Simulation summary

| formula | space group | functional | surface energy per unit area [J/m^2] |
|---|---|---|---|
| GaVTi2(110) slab | Fm-3m, No. 225 | DFT-r2SCAN | 1.89 |